Relaxed structures from a DFT study of Cl on O's site in amorphous Ga-Zn oxide (Ga:Zn = 1:2)

They can include metastable forms and reference structures, such as a clean host or a free molecule. Learned potentials proposed many of the starting structures, and made any amorphous part.

A periodic cell (ClGa24O83Zn48, charge +1), relaxed in r2SCAN:
156
Lattice="12.67 0 0 0 12.67 0 0 0 12.67" pbc="T T T"
O 10.234 4.724 0.044
O 7.377 4.377 0.134
Ga 0.679 9.211 0.203
O 6.724 7.895 0.345
O 11.845 10.32 0.559
Zn 5.842 0.501 0.673
O 4.056 12.343 0.805
Zn 6.884 9.892 0.87
O 11.877 0.937 0.976
Zn 7.176 6.131 0.979
Ga 10.027 0.708 1.066
Zn 10.194 9.364 1.149
Zn 8.962 3.927 1.317
Zn 1.042 6.009 1.279
Ga 10.424 6.349 1.283
O 1.212 7.99 1.504
Zn 4.342 5.667 1.555
O 8.962 2.072 1.66
O 3.091 10.037 1.823
Zn 12.101 11.805 1.86
O 8.807 5.758 2.137
O 11.981 5.855 2.233
O 2.643 5.44 2.26
O 10.156 12.091 2.398
O 6.176 1.107 2.462
Zn 4.391 11.287 2.492
O 5.896 6.197 2.558
O 10.427 8.034 2.583
O 5.973 10.047 2.558
Ga 2.311 8.798 2.823
Ga 7.713 1.87 3.016
Zn 5.681 8.112 3.1
O 0.737 11.607 3.156
Zn 12.217 7.629 3.383
Zn 7.334 5.306 3.603
Zn 4.848 1.641 3.738
Zn 1.995 0.141 3.792
Ga 2.801 4.578 3.832
O 3.804 8.146 3.753
O 7.191 3.428 3.858
Zn 12.023 4.759 3.925
Zn 9.167 7.553 3.935
O 3.857 12.539 3.868
O 3.553 2.949 4.049
O 0.902 8.883 4.026
Zn 7.027 10.329 4.136
Ga 9.973 12.19 4.222
O 7.341 8.393 4.263
O 8.531 0.997 4.414
O 10.458 3.934 4.534
O 1.125 4.144 4.579
Ga 0.255 10.524 4.567
O 11.101 10.565 4.592
O 12.338 6.483 5.026
O 8.604 11.08 4.979
O 8.245 6.094 5.121
Zn 10.185 2.231 5.231
O 1.291 0.982 5.338
O 3.265 5.653 5.326
Ga 3.778 7.473 5.434
O 10.886 0.517 5.488
Zn 2.114 2.651 5.472
O 5.845 10.97 5.589
Zn 7.349 0.089 5.695
O 5.675 1.284 5.704
Zn 7.222 3.054 5.73
Zn 4.355 12.181 5.693
O 9.773 8.163 5.777
Ga 9.846 9.962 5.838
Zn 1.246 5.723 5.861
Zn 9.619 4.938 5.966
O 5.506 7.132 6.05
Ga 7.33 7.604 5.976
O 1.116 10.923 6.132
Zn 11.421 7.341 6.488
O 8.942 3.076 6.69
Zn 4.95 5.349 6.696
O 2.56 7.959 6.7
Ga 1.497 12.622 6.829
O 5.934 3.738 6.975
O 3.104 2.674 7.132
Ga 4.841 2.137 7.168
O 3.308 12.477 7.246
O 7.642 9.135 7.286
Zn 1.532 9.466 7.322
Ga 6.413 10.566 7.281
Zn 11.128 12.56 7.277
O 10.676 5.72 7.482
O 10.369 10.694 7.466
O 7.419 12.121 7.507
O 12.486 8.504 7.639
O 1.09 5.143 7.753
Cl 7.66 6.118 7.886
O 0.21 0.191 8.127
Zn 2.422 6.808 8.191
O 11.497 3.025 8.336
Ga 12.056 4.77 8.339
O 3.878 5.51 8.262
Ga 9.669 2.683 8.367
Zn 2.642 3.942 8.434
Ga 11.355 9.574 8.543
O 9.873 0.84 8.574
O 5.209 10.36 8.596
O 5.681 1.876 8.787
Zn 6.749 3.529 8.872
Zn 3.656 11.517 8.912
Ga 8.461 9.27 9.001
Ga 8.389 12.517 8.982
O 2.148 10.196 9.076
Zn 9.963 6.332 9.291
O 10.063 8.334 9.266
Zn 12.334 1.521 9.431
O 8.595 3.485 9.609
O 8.728 10.892 9.867
O 11.748 5.585 10.004
Ga 6.857 6.496 9.987
Zn 5.438 9.195 10.036
O 2.476 6.969 10.109
O 5.163 7.179 10.149
O 5.987 4.76 10.174
Ga 4.093 5.6 10.181
O 7.305 8.497 10.178
O 11.752 10.223 10.201
Zn 0.918 11.167 10.212
Ga 5.638 0.909 10.344
O 3.039 4.054 10.315
O 7.392 0.346 10.445
O 4.077 12.603 10.455
Zn 2.509 8.875 10.573
O 8.557 6.274 10.704
Zn 0.803 6.35 10.829
O 0.013 0.032 10.951
O 12.515 2.697 11.015
Zn 11.143 8.412 11.065
Zn 8.716 4.426 11.316
O 0.258 8.038 11.521
Zn 11.745 4.342 11.647
O 4.255 9.227 11.587
Zn 11.205 11.511 11.561
Ga 8.174 11.57 11.636
Zn 1.924 3.589 11.739
O 5.331 1.925 11.931
Zn 5.718 3.831 11.931
Zn 8.382 8.08 11.866
O 1.758 10.306 11.856
Zn 3.441 0.87 12.067
O 9.695 12.55 12.128
Ga 0.277 1.348 12.229
Zn 4.988 7.538 12.162
O 0.831 5.069 12.303
O 4.548 5.604 12.345
O 1.974 1.895 12.625
O 10.207 7.651 12.602
O 6.66 11.585 12.64
O 8.714 9.921 12.663
Zn 3.521 10.68 12.667

A periodic cell (ClGa24O83Zn48, charge +1), relaxed in HSE06:
156
Lattice="12.67 0 0 0 12.67 0 0 0 12.67" pbc="T T T"
O 10.235 4.722 0.036
Zn 3.517 10.659 0.007
O 7.375 4.372 0.124
Ga 0.673 9.2 0.208
O 6.727 7.888 0.34
O 11.848 10.314 0.57
Zn 5.849 0.505 0.671
O 4.068 12.331 0.794
Zn 6.892 9.894 0.87
O 11.877 0.936 0.965
Zn 7.169 6.122 0.983
Ga 10.028 0.714 1.067
Zn 10.196 9.352 1.144
Zn 8.962 3.921 1.295
Zn 1.044 6.002 1.287
Ga 10.413 6.346 1.287
O 1.228 7.986 1.501
Zn 4.348 5.647 1.564
O 8.966 2.072 1.668
O 3.108 10.024 1.833
Zn 12.098 11.812 1.867
O 8.804 5.746 2.128
O 11.975 5.858 2.227
O 2.647 5.413 2.258
O 10.163 12.111 2.404
O 6.177 1.135 2.454
Zn 4.397 11.287 2.489
O 5.898 6.199 2.561
O 10.416 8.028 2.587
O 5.986 10.043 2.56
Ga 2.311 8.795 2.822
Ga 7.714 1.878 3.019
Zn 5.674 8.113 3.11
O 0.75 11.609 3.146
Zn 12.208 7.625 3.388
Zn 7.357 5.313 3.602
Zn 4.846 1.637 3.738
Zn 1.993 0.161 3.776
Ga 2.787 4.567 3.832
O 3.793 8.139 3.761
O 7.204 3.436 3.861
Zn 12.02 4.757 3.917
O 3.855 12.539 3.865
O 3.548 2.949 4.043
Zn 9.169 7.582 3.964
O 0.894 8.892 4.008
Zn 7.033 10.323 4.145
Ga 9.971 12.203 4.223
O 7.332 8.393 4.282
O 8.517 0.995 4.416
O 10.46 3.942 4.542
O 1.119 4.127 4.575
Ga 0.266 10.533 4.556
O 11.116 10.591 4.588
O 12.342 6.48 5.026
O 8.62 11.078 4.972
O 8.245 6.112 5.135
Zn 10.168 2.241 5.232
O 1.298 0.98 5.334
O 3.244 5.652 5.321
Ga 3.76 7.467 5.438
O 10.877 0.53 5.483
Zn 2.126 2.642 5.477
O 5.86 10.989 5.593
Zn 7.339 0.076 5.697
O 5.674 1.291 5.71
Zn 7.218 3.052 5.729
Zn 4.354 12.184 5.688
O 9.813 8.19 5.772
Ga 9.874 9.981 5.832
Zn 1.232 5.689 5.86
Zn 9.62 4.942 5.971
O 5.488 7.121 6.046
Ga 7.3 7.597 5.981
O 1.115 10.922 6.125
Zn 11.438 7.347 6.494
O 8.939 3.081 6.695
Zn 4.933 5.343 6.697
O 2.573 7.969 6.715
Ga 1.492 12.619 6.821
O 5.932 3.742 6.971
O 3.115 2.675 7.139
Ga 4.85 2.145 7.172
O 3.297 12.468 7.235
O 7.628 9.12 7.289
Zn 1.532 9.473 7.325
Ga 6.417 10.562 7.28
Zn 11.122 12.574 7.273
O 10.682 5.725 7.484
O 10.38 10.698 7.465
O 7.425 12.107 7.509
O 12.484 8.519 7.654
O 1.079 5.134 7.756
Cl 7.655 6.118 7.882
O 0.207 0.212 8.109
Zn 2.415 6.798 8.19
O 11.485 3.03 8.35
Ga 12.048 4.77 8.346
O 3.869 5.505 8.263
Ga 9.663 2.682 8.368
Zn 2.639 3.938 8.441
O 9.855 0.842 8.568
Ga 11.348 9.581 8.551
O 5.205 10.352 8.58
O 5.692 1.875 8.783
Zn 6.75 3.534 8.87
Zn 3.659 11.519 8.902
Ga 8.455 9.263 8.998
Ga 8.386 12.509 8.983
O 2.147 10.204 9.083
Zn 9.965 6.34 9.287
O 10.059 8.341 9.269
Zn 12.34 1.524 9.432
O 8.593 3.481 9.606
O 8.716 10.884 9.863
O 11.749 5.585 10.004
Ga 6.854 6.491 9.978
Zn 5.44 9.188 10.021
O 2.473 6.971 10.107
O 5.163 7.171 10.143
O 5.982 4.763 10.168
Ga 4.091 5.601 10.176
O 7.301 8.489 10.168
O 11.741 10.224 10.209
Zn 0.913 11.147 10.238
Ga 5.64 0.913 10.338
O 3.038 4.062 10.322
O 7.388 0.334 10.44
O 4.079 12.619 10.438
Zn 2.52 8.878 10.569
O 8.55 6.274 10.691
Zn 0.803 6.356 10.838
O 0.02 0.032 10.955
O 12.524 2.694 11.02
Zn 11.136 8.418 11.074
Zn 8.711 4.433 11.31
O 0.241 8.033 11.535
Zn 11.755 4.345 11.647
O 4.261 9.225 11.575
Zn 11.214 11.519 11.576
Ga 8.18 11.569 11.636
Zn 1.924 3.588 11.745
O 5.337 1.924 11.923
Zn 5.715 3.836 11.926
Zn 8.372 8.081 11.862
O 1.755 10.287 11.869
Zn 3.457 0.869 12.069
Zn 4.999 7.537 12.149
O 9.694 12.55 12.135
Ga 0.283 1.348 12.228
O 0.835 5.07 12.304
O 4.557 5.605 12.355
O 1.978 1.888 12.62
O 10.194 7.645 12.606
O 8.72 9.92 12.657
O 6.683 11.592 12.651

A periodic cell (Ga24O84Zn48), relaxed in r2SCAN:
156
Lattice="12.67 0 0 0 12.67 0 0 0 12.67" pbc="T T T"
O 2.016 1.943 0.011
O 8.696 9.934 0.032
Ga 0.522 9.155 0.067
Zn 3.422 10.675 0.104
O 6.719 11.649 0.088
O 6.72 7.934 0.357
O 11.795 10.307 0.567
Zn 5.845 0.579 0.673
O 4.08 12.354 0.818
Zn 7.172 6.161 0.946
Zn 6.909 9.92 0.954
O 11.945 0.951 1.075
Zn 8.869 3.844 1.107
Zn 10.193 9.262 1.071
Ga 10.097 0.703 1.151
Zn 1.034 6.079 1.286
Ga 10.327 6.282 1.339
O 1.21 8.044 1.438
Zn 4.348 5.726 1.507
O 8.948 2.045 1.638
Zn 12.107 11.743 1.863
O 3.035 10.178 1.958
O 8.744 5.601 2.101
O 2.651 5.459 2.214
O 11.951 5.845 2.201
O 6.193 1.084 2.492
O 5.904 6.2 2.545
Zn 4.486 11.317 2.522
O 10.198 12.087 2.482
O 10.328 7.965 2.612
O 6.006 9.996 2.662
Ga 2.241 8.841 2.811
Ga 7.743 1.847 3.034
Zn 5.673 8.062 3.215
O 0.638 11.571 3.26
Zn 12.137 7.603 3.396
Zn 7.366 5.258 3.55
O 3.736 8.12 3.719
Zn 4.883 1.685 3.755
Ga 2.761 4.598 3.782
Zn 12.013 4.681 3.817
Zn 2.013 12.668 3.803
O 7.149 3.391 3.85
O 3.885 12.567 3.889
O 0.827 8.851 4.03
O 3.637 3.043 4.063
Zn 9.155 7.651 4.104
Zn 6.998 10.257 4.3
Ga 10.019 12.075 4.31
O 8.585 1 4.423
O 10.493 3.824 4.469
O 1.096 4.057 4.483
O 7.297 8.318 4.505
Ga 0.153 10.47 4.656
O 11.008 10.449 4.753
O 12.278 6.406 4.997
O 8.257 5.957 5.136
O 8.572 11.095 5.068
Zn 10.213 2.144 5.221
O 1.343 0.979 5.303
O 3.076 5.667 5.318
Zn 2.195 2.621 5.413
Ga 3.674 7.459 5.409
O 10.896 0.442 5.58
Zn 7.396 0.166 5.722
O 5.676 1.327 5.724
Zn 7.267 3.125 5.728
O 5.908 11.079 5.71
Zn 4.393 12.245 5.721
Zn 9.714 4.877 5.876
Zn 1.115 5.543 5.852
O 5.393 6.937 5.901
O 9.826 8.127 5.894
Ga 7.211 7.229 6.093
Ga 9.645 9.932 6.111
O 1.095 10.956 6.162
Zn 11.537 7.409 6.465
Zn 4.756 5.244 6.631
O 8.991 3.064 6.665
Ga 1.494 0.002 6.831
O 2.672 8.104 6.756
O 5.959 3.799 6.951
O 3.145 2.818 7.093
Ga 4.859 2.186 7.181
O 3.315 12.588 7.247
O 10.653 5.746 7.41
O 7.963 9.541 7.38
Zn 1.603 9.558 7.369
Ga 6.578 10.774 7.394
Zn 11.176 12.501 7.378
O 10.509 10.655 7.595
O 7.498 12.393 7.599
O 12.629 8.427 7.713
O 0.998 5.208 7.783
O 7.519 6.688 7.848
Zn 2.254 6.874 8.143
O 0.261 0.292 8.158
O 3.758 5.601 8.203
Ga 9.709 2.744 8.355
O 11.511 3.145 8.432
Zn 2.577 4 8.448
Ga 11.964 4.916 8.465
Zn 9.353 6.576 8.547
O 9.995 0.927 8.689
Ga 11.503 9.492 8.667
O 5.332 10.563 8.666
O 5.661 1.986 8.821
Zn 6.757 3.643 8.809
Zn 3.726 11.653 8.903
Ga 8.466 0.009 9.11
Ga 8.625 9.486 9.113
O 2.265 10.311 9.081
O 10.107 8.334 9.262
Zn 12.314 1.567 9.492
O 8.572 3.564 9.52
Ga 6.824 6.678 9.6
O 5.95 4.93 10.008
O 5.165 7.349 10.044
O 8.889 11.076 10.008
Ga 4.096 5.74 10.074
O 11.801 5.697 10.127
O 2.493 7.096 10.08
Zn 5.511 9.398 10.11
O 11.947 10.369 10.143
O 7.345 8.697 10.157
Zn 1.004 11.271 10.208
O 3.025 4.184 10.307
Ga 5.662 1.019 10.374
O 8.52 6.385 10.39
O 4.103 0.038 10.472
O 7.407 0.445 10.545
Zn 2.662 8.981 10.525
Zn 0.943 6.401 10.921
Zn 10.918 7.378 10.904
O 0.07 0.082 11.023
O 12.561 2.727 11.077
Zn 8.738 4.629 11.156
Zn 11.207 11.48 11.49
O 12.637 7.918 11.55
O 4.32 9.327 11.643
Zn 11.801 4.365 11.693
Zn 1.986 3.608 11.751
Zn 5.693 3.967 11.791
Zn 8.296 8.136 11.807
O 1.744 10.21 11.844
Ga 8.228 11.634 11.754
O 5.332 2.039 11.95
Zn 3.458 0.899 12.1
Zn 5.052 7.586 12.079
O 9.777 12.571 12.204
Ga 0.309 1.379 12.303
O 0.89 5.081 12.342
O 4.558 5.686 12.29
O 7.372 4.477 12.629
O 10.203 4.72 12.63
O 10.008 7.516 12.637

A periodic cell (ClGa24O83Zn48, charge -1), relaxed in r2SCAN:
156
Lattice="12.67 0 0 0 12.67 0 0 0 12.67" pbc="T T T"
Ga 0.388 9.003 0.012
O 4.245 4.492 0.092
O 7.414 4.512 0.06
Zn 3.139 10.635 0.052
O 10.595 4.939 0.229
O 9.59 7.47 0.381
O 6.661 7.956 0.514
Zn 5.806 0.284 0.633
O 11.752 10.261 0.571
O 3.967 12.248 0.757
Zn 9.087 3.965 0.906
Zn 7.008 9.917 0.91
Ga 10.131 0.747 1.007
O 11.984 0.896 0.97
Zn 7.34 6.221 1.072
Zn 10.157 9.215 1.054
Zn 1.042 6.046 1.313
O 1.236 8.017 1.376
O 9.02 2.131 1.502
Zn 4.462 5.474 1.635
Ga 10.407 6.321 1.648
O 3.33 9.829 1.774
Zn 12.122 11.735 1.819
O 6.235 1.104 2.312
O 8.808 5.54 2.282
O 2.695 5.7 2.379
O 12.08 5.929 2.43
O 10.201 12.134 2.354
Zn 4.43 11.231 2.45
O 5.94 6.193 2.592
O 6.092 10.129 2.558
Ga 2.341 8.692 2.721
O 10.443 8.036 2.765
Ga 7.77 1.924 2.864
O 0.854 11.574 3.043
Zn 5.681 8.116 3.091
Zn 12.228 7.656 3.542
Zn 4.901 1.719 3.597
Zn 2.034 0.208 3.662
Zn 7.383 5.253 3.65
O 3.897 12.58 3.725
O 7.077 3.367 3.796
Ga 2.788 4.628 3.822
O 3.828 8.203 3.791
O 3.507 2.951 3.91
O 0.982 8.88 3.98
Zn 12.046 4.8 4.058
Zn 9.129 7.615 4.08
Zn 7.1 10.315 4.176
Ga 10.039 12.213 4.167
O 8.574 1.02 4.264
O 7.285 8.385 4.334
Ga 0.384 10.545 4.506
O 10.455 3.978 4.569
O 1.141 4.198 4.616
O 11.226 10.621 4.58
O 8.7 11.086 4.923
O 1.31 0.983 5.229
Zn 10.17 2.254 5.186
O 8.202 6.112 5.213
O 12.352 6.514 5.161
O 10.904 0.561 5.445
Zn 2.072 2.682 5.42
O 3.289 5.614 5.356
Ga 3.73 7.459 5.428
Zn 4.402 12.223 5.531
Zn 7.412 0.147 5.57
O 5.674 1.292 5.579
O 5.89 11.035 5.573
Zn 7.151 2.974 5.668
O 9.793 8.238 5.834
Ga 9.97 10.027 5.848
Zn 9.557 4.927 5.996
Zn 1.294 5.818 5.966
O 5.431 7.082 6.035
Ga 7.219 7.588 6.066
O 1.298 10.93 6.054
O 8.891 3.021 6.616
Zn 11.402 7.381 6.574
Zn 4.889 5.278 6.662
O 2.418 7.824 6.659
Ga 1.544 12.659 6.746
O 5.846 3.651 6.895
O 3.409 0.036 7.107
Ga 4.706 2.017 7.076
O 3.051 2.78 7.065
Zn 11.213 12.576 7.221
O 7.485 9.169 7.282
Zn 1.45 9.415 7.301
Ga 6.482 10.742 7.279
O 10.446 10.789 7.443
O 7.626 12.219 7.368
O 10.632 5.714 7.494
O 12.396 8.6 7.67
O 1.058 5.163 7.811
O 0.289 0.255 8.063
Cl 7.342 6.231 8.073
Ga 9.691 2.723 8.303
O 11.507 3.066 8.267
O 3.967 5.463 8.347
Zn 2.563 6.816 8.299
Ga 12.022 4.82 8.442
Zn 2.527 3.959 8.452
O 10.011 0.887 8.592
O 5.625 1.708 8.636
Zn 6.72 3.382 8.667
Ga 11.188 9.55 8.659
Zn 3.697 11.66 8.734
O 5.471 10.863 8.752
Zn 9.567 6.456 8.916
O 2.225 10.381 8.892
Ga 8.519 12.534 8.911
O 9.79 8.384 8.988
Ga 8.2 9.252 9.046
Ga 5.26 7.964 9.219
Zn 12.193 1.475 9.429
O 8.515 3.524 9.407
O 8.745 10.894 9.79
O 2.118 7.321 10.021
Zn 0.895 11.188 10.02
O 11.808 5.502 10.136
O 11.825 10.325 10.123
Ga 4.422 5.099 10.179
Ga 5.717 0.897 10.254
O 2.989 3.954 10.295
O 6.022 4.175 10.304
O 6.909 8.8 10.277
O 7.491 0.379 10.364
Zn 2.684 9.066 10.351
O 4.193 12.481 10.456
O 8.853 6.42 10.693
O 4.99 6.743 10.713
Zn 5.589 10.653 10.686
Zn 7.871 4.789 10.804
Zn 0.776 6.426 10.922
O 0.133 12.667 10.961
O 12.122 2.517 11.065
Zn 10.617 6.614 11.535
O 4.247 9.507 11.477
Zn 11.287 11.441 11.556
Ga 8.283 11.545 11.551
Zn 8.16 8.061 11.72
O 1.566 10.069 11.739
Zn 11.982 4.233 11.768
O 5.407 1.67 11.932
O 12.228 7.62 11.875
Zn 3.461 0.834 12.001
Zn 5.121 7.953 12.119
O 9.759 12.529 12.103
Ga 0.341 1.368 12.18
Zn 5.805 3.514 12.229
Zn 2.504 3.794 12.172
O 6.552 11.409 12.294
O 1.022 5.039 12.364
O 2.035 1.924 12.539
O 8.695 9.942 12.587

A periodic cell (ClGa24O83Zn48, charge -1), relaxed in HSE06:
156
Lattice="12.67 0 0 0 12.67 0 0 0 12.67" pbc="T T T"
O 7.434 4.512 0.044
Ga 0.398 8.998 0.03
O 4.26 4.482 0.104
Zn 3.154 10.614 0.078
O 10.61 4.93 0.235
O 9.607 7.459 0.383
O 6.68 7.947 0.49
Zn 5.83 0.298 0.616
O 11.764 10.255 0.583
O 4.002 12.244 0.742
Zn 9.096 3.962 0.906
Zn 7.004 9.907 0.896
Ga 10.131 0.75 1.007
O 11.981 0.897 0.962
Zn 7.355 6.216 1.066
Zn 10.167 9.204 1.053
Zn 1.048 6.044 1.317
O 1.262 8.013 1.38
O 9.023 2.129 1.509
Zn 4.459 5.457 1.652
Ga 10.411 6.315 1.651
O 3.251 9.915 1.844
Zn 12.113 11.742 1.825
O 6.245 1.107 2.309
O 8.817 5.534 2.276
O 2.694 5.665 2.38
O 12.081 5.927 2.431
O 10.198 12.15 2.36
O 6.088 10.116 2.55
Zn 4.445 11.255 2.454
O 5.951 6.193 2.577
Ga 2.322 8.707 2.742
O 10.435 8.023 2.77
Ga 7.773 1.922 2.868
Zn 5.675 8.104 3.103
O 0.826 11.59 3.064
Zn 4.903 1.716 3.595
Zn 7.395 5.254 3.643
Zn 12.215 7.645 3.556
Zn 2.028 0.206 3.656
O 3.894 12.596 3.733
O 7.086 3.369 3.792
Ga 2.772 4.617 3.829
O 3.811 8.18 3.782
O 3.516 2.96 3.914
O 0.954 8.888 3.981
Zn 12.047 4.789 4.05
Zn 9.127 7.626 4.097
Zn 7.085 10.306 4.179
Ga 10.033 12.216 4.169
O 8.563 1.023 4.273
O 7.277 8.382 4.341
Ga 0.367 10.551 4.513
O 10.458 3.979 4.576
O 1.136 4.176 4.619
O 11.214 10.63 4.581
O 8.694 11.086 4.913
O 1.318 0.978 5.232
Zn 10.153 2.256 5.183
O 8.199 6.117 5.218
O 12.347 6.502 5.169
O 10.898 0.565 5.435
Zn 2.091 2.665 5.419
O 3.263 5.617 5.354
Ga 3.712 7.455 5.427
Zn 4.398 12.237 5.538
Zn 7.405 0.128 5.573
O 5.679 1.299 5.589
O 5.889 11.048 5.574
Zn 7.155 2.977 5.662
O 9.808 8.255 5.831
Ga 9.966 10.04 5.848
Zn 9.564 4.929 6
Zn 1.275 5.778 5.968
O 5.417 7.072 6.015
Ga 7.2 7.579 6.063
O 1.273 10.932 6.061
O 8.89 3.027 6.62
Zn 11.408 7.389 6.58
Zn 4.869 5.275 6.653
O 2.428 7.843 6.666
Ga 1.536 12.655 6.746
O 5.854 3.664 6.888
O 3.391 0.018 7.108
Ga 4.729 2.04 7.077
O 3.068 2.772 7.066
Zn 11.205 12.59 7.216
O 7.464 9.157 7.281
Zn 1.448 9.424 7.313
Ga 6.472 10.734 7.276
O 10.44 10.8 7.439
O 7.62 12.201 7.372
O 10.636 5.719 7.502
O 12.385 8.62 7.674
O 1.046 5.147 7.817
O 0.28 0.282 8.047
Cl 7.336 6.236 8.067
Ga 9.686 2.719 8.304
O 11.494 3.073 8.284
O 3.949 5.457 8.332
Zn 2.545 6.808 8.292
Zn 2.521 3.948 8.45
Ga 12.011 4.82 8.454
O 9.989 0.888 8.581
O 5.638 1.721 8.633
Zn 6.724 3.398 8.665
Ga 11.174 9.565 8.657
O 5.463 10.846 8.744
Zn 3.695 11.658 8.734
Zn 9.56 6.479 8.905
O 2.222 10.384 8.909
Ga 8.514 12.525 8.908
O 9.777 8.402 8.973
Ga 8.182 9.251 9.042
Ga 5.246 7.962 9.158
Zn 12.206 1.479 9.431
O 8.518 3.526 9.403
O 8.733 10.889 9.788
O 2.092 7.34 10
O 11.819 5.499 10.145
O 11.804 10.327 10.126
Zn 0.889 11.154 10.06
Ga 5.728 0.904 10.246
Ga 4.42 5.095 10.154
O 3.001 3.945 10.289
O 6.026 4.196 10.294
O 6.909 8.794 10.279
O 7.491 0.37 10.356
Zn 2.691 9.065 10.364
O 4.213 12.489 10.447
O 8.869 6.428 10.687
O 4.953 6.747 10.664
Zn 5.578 10.667 10.685
Zn 7.887 4.794 10.796
Zn 0.781 6.434 10.932
O 0.142 12.661 10.971
O 12.146 2.512 11.069
Zn 10.631 6.596 11.545
O 4.255 9.509 11.491
Ga 8.294 11.533 11.549
Zn 11.296 11.443 11.572
Zn 8.188 8.07 11.714
Zn 12.003 4.229 11.771
O 1.573 10.059 11.758
O 5.427 1.678 11.918
O 12.239 7.618 11.898
Zn 3.486 0.837 12.007
Zn 5.184 7.952 12.044
O 9.755 12.525 12.112
Ga 0.353 1.361 12.182
Zn 5.814 3.528 12.212
Zn 2.519 3.791 12.171
O 6.572 11.408 12.29
O 1.039 5.039 12.365
O 2.045 1.915 12.536
O 8.707 9.939 12.592

A periodic cell (Ga24O84Zn48), relaxed in r2SCAN:
156
Lattice="12.67 0 0 0 12.67 0 0 0 12.67" pbc="T T T"
Zn 3.422 1.061 0.017
Ga 0.465 9.013 0.018
O 8.772 9.88 0.005
O 2.044 2.24 0.095
O 9.948 7.433 0.123
Zn 3.27 10.523 0.166
O 10.521 4.658 0.265
O 6.771 7.846 0.324
Zn 5.962 0.371 0.616
O 11.857 10.268 0.594
O 4.161 12.182 0.709
Zn 8.944 3.812 0.852
Zn 7.239 6.099 0.978
Zn 10.292 9.168 1.024
Zn 7.061 9.789 0.97
O 12.053 0.988 1.144
Ga 10.213 0.782 1.219
Zn 1.026 6.046 1.308
Ga 10.399 6.172 1.42
O 1.218 8.011 1.427
O 8.951 2.05 1.606
Zn 4.404 5.607 1.554
Zn 12.144 11.733 1.867
O 2.966 10.219 2.04
O 8.756 5.555 2.129
O 2.655 5.489 2.255
O 6.224 1.017 2.389
O 12.029 5.883 2.351
O 5.924 6.176 2.541
Zn 4.532 11.223 2.511
O 10.239 12.11 2.505
O 6.072 9.941 2.603
O 10.429 8.017 2.656
Ga 2.193 8.812 2.813
Ga 7.748 1.836 3.001
Zn 5.639 7.997 3.221
O 0.614 11.495 3.307
Zn 7.442 5.192 3.51
Zn 12.158 7.542 3.522
Zn 4.936 1.676 3.72
O 3.719 8.138 3.712
O 7.011 3.325 3.797
Ga 2.706 4.527 3.756
Zn 11.983 4.621 3.842
Zn 2.04 12.544 3.783
O 3.91 12.536 3.777
O 3.581 2.961 3.994
Zn 9.226 8.016 4.048
O 0.846 8.799 4.102
Zn 7.031 10.224 4.271
Ga 10.004 12.049 4.324
O 8.548 0.951 4.401
O 7.325 8.226 4.446
O 10.435 3.821 4.479
O 1.054 3.992 4.492
Ga 0.122 10.418 4.71
O 10.973 10.389 4.772
O 12.178 6.351 5.133
O 8.562 11.063 5.097
Zn 10.146 2.118 5.224
O 1.413 0.822 5.319
O 3.019 5.615 5.28
Zn 2.12 2.532 5.353
O 7.968 5.577 5.378
Ga 3.589 7.423 5.376
O 10.884 0.427 5.576
O 5.886 10.988 5.638
Zn 4.367 12.172 5.619
O 5.554 1.189 5.669
Zn 7.313 3.501 5.691
Zn 7.35 0.242 5.763
O 5.319 6.892 5.803
Zn 9.773 4.893 5.92
Zn 1.075 5.502 5.865
O 9.724 8.105 5.908
Ga 7.142 7.124 5.992
Ga 9.664 9.941 6.202
O 1.002 10.88 6.261
Zn 4.669 5.162 6.488
O 8.96 3.034 6.6
Zn 11.43 7.4 6.567
O 2.593 7.984 6.758
O 5.825 3.694 6.875
Ga 1.528 12.577 6.885
Ga 4.758 2.071 7.1
O 3.03 2.68 7.061
O 3.358 12.357 7.231
Ga 6.581 10.684 7.298
Zn 1.513 9.421 7.393
Zn 11.203 12.51 7.386
O 10.465 5.812 7.525
O 8.109 9.691 7.46
O 10.618 10.661 7.618
O 7.299 12.376 7.667
O 0.939 5.17 7.782
O 7.283 7.12 7.845
O 12.553 8.358 7.813
O 3.781 5.48 8.13
O 0.286 0.363 8.177
Zn 2.268 6.76 8.188
Ga 9.629 2.793 8.308
O 11.435 3.196 8.311
O 5.349 9.695 8.253
Zn 2.491 3.906 8.404
Ga 11.878 4.965 8.459
O 9.924 0.969 8.571
Zn 9.075 6.695 8.601
Zn 3.909 11.148 8.64
Zn 6.578 3.51 8.712
O 5.459 1.878 8.786
Ga 11.514 9.492 8.797
Ga 6.136 8.122 8.918
Ga 8.423 0.084 9.092
O 2.315 10.147 9.066
Ga 8.688 9.631 9.203
Zn 12.332 1.727 9.337
O 8.405 3.644 9.331
O 10.056 8.418 9.33
Ga 4.258 5.447 9.954
O 8.991 11.219 10.021
O 2.474 6.997 10.082
O 5.137 7.121 10.054
O 12.03 10.552 10.12
O 4.829 11.946 10.131
O 2.984 4.087 10.221
O 5.901 4.518 10.201
O 11.829 5.564 10.171
O 7.186 9.085 10.219
Ga 5.694 0.879 10.285
Zn 1.189 11.173 10.273
O 8.745 6.507 10.505
Zn 2.846 8.821 10.488
O 7.5 0.607 10.58
Zn 7.857 4.86 10.776
Zn 0.88 6.413 10.901
Zn 10.718 7.023 11.003
Zn 5.778 10.511 10.959
O 12.266 2.48 11.059
O 12.423 7.842 11.526
O 0.585 12.528 11.476
Zn 11.497 11.568 11.636
Zn 11.893 4.238 11.717
Zn 8.318 8.042 11.718
O 4.405 9.347 11.682
Zn 5.293 7.665 11.848
O 1.787 9.911 11.796
Ga 8.464 11.605 11.788
O 5.206 1.727 11.927
Zn 5.584 3.658 11.959
Zn 2.515 4.023 12.071
Ga 0.421 1.449 12.338
O 0.931 5.084 12.348
O 9.936 12.566 12.288
O 4.27 5.069 12.434
O 6.746 11.44 12.492
O 7.309 4.411 12.631
